Calculated properties

We ran DFT (r2SCAN) on Al7Zn5Os4Dy3 [P63/mmc, #194] (remark: 4f moments left out) and found that its magnetic moment is 0.0 μB per atom.

We ran DFT (r2SCAN) on ScZrRu4Al4 [Cmmm] and found that its magnetic moment is 0.0 μB per atom.

We ran DFT (r2SCAN) on Zn2Mg2PBr5 [P21/m, #11] and found that its magnetic moment is 0.0 μB per atom.

We ran DFT (r2SCAN) on TaSrOF5 [Pmmn, #59] and found that its magnetic moment is 0.0 μB per atom.

We ran hybrid DFT (HSE06) on SnSrCs2O4 [I-4, #82] and found that its magnetic moment is 0.0 μB per atom.

We ran DFT (r2SCAN) on IrSr3O6 [P21/c, #14] and found that its magnetic moment is 0.0 μB per atom.

We ran DFT (r2SCAN) on TbCoGe2 [Cmcm] (remark: 4f moments left out) and found that its magnetic moment is 0.0 μB per atom.

We ran r2SCAN+U on Ni15Y16PoO56 [R-3m, #166] (remark: the magnetic order is undecided) and found that its magnetic moment is 0.0 μB per atom.

We ran DFT (r2SCAN) on Fe2Mn4V5 [P4/mmm, #123] and found that its magnetic moment is 0.4 μB per atom.

When W2LaTlO8 [I-4, #82] is calculated with DFT (r2SCAN), the magnetic moment is 0.0 μB per atom.

When AcB2C [R-3m, #166] is calculated with DFT (r2SCAN), the magnetic moment is 0.0 μB per atom.

When Mg5O4Te [Cmcm, #63] is calculated with DFT (r2SCAN), the magnetic moment is 0.0 μB per atom.

When In2AuRh [P21, #4] is calculated with DFT (r2SCAN), the magnetic moment is 0.0 μB per atom.

We ran DFT (r2SCAN) on Pa2CaCO4 [R-3m, #166] and found that its magnetic moment is 0.0 μB per atom.

We ran r2SCAN+rVV10 on dithallium sulfide [Fd-3m, #227] and found that its magnetic moment is 0.0 μB per atom.

When Co4SiP3 [Pm, #6] is calculated with DFT (r2SCAN) (remark: the magnetic order is undecided), the magnetic moment is 0.0 μB per atom.

We ran DFT (r2SCAN) on Ti3GaKO8 [P2/m, #10] and found that its magnetic moment is 0.0 μB per atom.

We ran DFT (r2SCAN) on Al2CuSCl5 [Pmna, #53] and found that its magnetic moment is 0.0 μB per atom.

When monoclinic alite (C3S) [Cm, #8] is calculated with DFT (r2SCAN), the magnetic moment is 0.0 μB per atom.

We ran DFT (r2SCAN) on PaLuO4 [I41/amd, #141] and found that its magnetic moment is 0.0 μB per atom.

When Ba9Hf7O21 [P4/mmm] is calculated with DFT (r2SCAN), the magnetic moment is 0.0 μB per atom.

When Hf5As4 [Cmce, #64] is calculated with DFT (r2SCAN), the magnetic moment is 0.0 μB per atom.

We ran DFT (r2SCAN) on Hf6Sc2Ba9O23F2 [I4/mmm, #139] and found that its magnetic moment is 0.0 μB per atom.

When ZnHg3S4 [I-42m, #121] is calculated with DFT (r2SCAN), the magnetic moment is 0.0 μB per atom.

When Hg2Ir3Sc4 [I4/mmm, #139] is calculated with DFT (r2SCAN), the magnetic moment is 0.0 μB per atom.

We ran DFT (r2SCAN) on TiSbTe [Immm, #71] and found that its magnetic moment is 0.0 μB per atom.

When InPdSb [P42/mmc, #131] is calculated with DFT (r2SCAN), the magnetic moment is 0.0 μB per atom.

We ran DFT (r2SCAN) on SrNaSiTe3 [C2/m, #12] and found that its magnetic moment is 0.0 μB per atom.

When phenacite-type trigermanium tetranitride is calculated with hybrid DFT (HSE06), the magnetic moment is 0.0 μB per atom.

When BaPo [Fm-3m] is calculated with r2SCAN+rVV10, the magnetic moment is 0.0 μB per atom.

When Sr3GeTe [Pnma] is calculated with r2SCAN+rVV10, the magnetic moment is 0.0 μB per atom.

When Bi2Zr3N2 [P-3m1, #164] is calculated with DFT (r2SCAN), the magnetic moment is 0.0 μB per atom.